Calculated properties

When Cl in the symmetric tilt Σ3(112)/[1-10] GB of fcc Cu (0.63 nm² per solute atom) is calculated with r²SCAN (remark: not checked against measurements), the solute segregation energy at the as-cleaved fracture surface, no redistribution to more stable sites, relative to a substitutional site in bulk Cu (negative means attraction to the surface) is -3.54 eV. We ran r²SCAN+rVV10 on atomic silver at the coherent boundary between (111)-oriented Cu and two-layer h-BN (1 solute per 0.66 nm², 1:1 surface unit cell match, twist angle 0°, BN strain 0.7% and 0.7%) (remark: not checked against measurements; an idealized interface, with no sites tried inside the BN) and found that its E_seg^FS, solute from a bulk substitutional site in Cu to the Cu fracture surface (negative = binding) is -0.58 eV. We ran r²SCAN on manganese segregated at the Cu(111)∥Ti(0001) coincidence interface (one impurity atom per 0.66 nm², near-coincidence match of 4:3 surface cells, in-plane rotation 30°, misfit accommodated by straining the titanium -0.6% and -0.6%) (remark: not checked against measurements; an idealized interface, with no sites tried inside the Ti; the conductor would break within itself first) and found that its E_seg^FS, solute from a bulk substitutional site in Cu to the Cu fracture surface (negative = binding) is -0.14 eV. We ran r²SCAN on Ti at the Cu(111)/3C-SiC(111) coincidence interface with Si-terminated SiC (1 solute per 0.72 nm², 13:9 surface unit cell match, twist angle 13.9°, SiC strain -1.4% and -1.4%) (remark: not checked against measurements; an idealized interface, with no sites tried inside the SiC; the conductor would break within itself first; includes a transfer of charge that parted faces wouldn't have) and found that its fracture-surface segregation energy of a solute from a substitutional site in bulk Cu to the SiC fracture surface, negative if bound is -0.31 eV. When interfacial Sn in the Cu(111)/two-layer graphene coincidence supercell (one solute atom in 0.66 nm², cells matched 12:13 at the surfaces, in-plane twist 16.1°, graphene strains -1.5% and -1.5%) is calculated with r²SCAN+rVV10 (remark: not checked against measurements; an idealized interface, with no sites tried inside the graphene), the E_seg^FS, solute from a bulk substitutional site in Cu to the Cu fracture surface (negative = binding) is -1.53 eV. When interfacial In in the Cu(111)/Ti-TiN(111) coincidence interface (Ti-terminated TiN) (1 solute per 0.66 nm², 4:3 surface unit cell match, twist angle 30°, TiN strain -2.4% and -2.4%) is calculated with r²SCAN (remark: not checked against measurements; an idealized interface, with no sites tried inside the TiN; the conductor would break within itself first), the fracture-surface segregation energy of a solute from a substitutional site in bulk Cu to the TiN fracture surface, negative if bound is -0.93 eV. We ran r²SCAN on phosphorus at the coincidence-lattice interface of copper (111) with the tantalum-terminated (0001) face of WC-type TaN (1 solute per 0.66 nm², 4:3 surface unit cell match, twist angle 30°, TaN strain -0.6% and -0.6%) (remark: not checked against measurements; an idealized interface, with no sites tried inside the TaN; the host has moments that may be an artifact; the conductor would break within itself first) and found that its E_seg^FS, solute from a bulk substitutional site in Cu to the Cu fracture surface (negative = binding) is -1.02 eV. We ran r²SCAN on tantalum segregated at the Cu(111)∥Ru(0001) coincidence interface (one impurity atom per 0.72 nm², near-coincidence match of 13:12 surface cells, in-plane rotation 16.1°, misfit accommodated by straining the ruthenium -2.7% and -2.7%) (remark: not checked against measurements; an idealized interface, with no sites tried inside the Ru; the conductor would break within itself first) and found that its energy change on moving the solute from a substitutional site in bulk copper to the ruthenium fracture surface (negative if bound) is -0.57 eV.